Calculated properties

| compound | space group | method | remark | net spin moment [μ_B/atom] |
|---|---|---|---|---|
| Li2Sc3Pd3 | P4mm | DFT-PBE | - | 0.0 |
| hexagonal Cs₂Pd₃Se₅ | P6̄m2, hexagonal | HSEsol | - | 0.0 |
| rhombohedral NiTcO₃ | R3̄, rhombohedral | r²SCAN+U | - | 0.4 |
| ganomalite (Ca₅Pb₉MnSi₉O₃₃) | - | DFT-r2SCAN | the magnetic order is undecided | 0.1 |
| orthorhombic MoBrCl₂ | Cmc2₁, orthorhombic | r²SCAN+rVV10 | - | 0.0 |
| ErPdSn | Pnma | DFT-PBE | 4f moments left out | 0.0 |
| CrNbVO6 | P312 | DFT-PBE | - | 0.4 |
| CsTl4Br3Cl2 | R-3m | DFT-r2SCAN | - | 0.0 |
| MgMnO2(OH)2 | Pm | DFT-r2SCAN | - | 0.0 |
| monoclinic MgPtS₂ | C2/m, monoclinic | r²SCAN+rVV10 | - | 0.0 |
| tetragonal Ti₂MoAl | I4/mmm, tetragonal | DFT-r2SCAN | - | 0.0 |
| tetragonal LaFeRuSi₂ | I4̄m2, tetragonal | DFT-r2SCAN | - | 0.1 |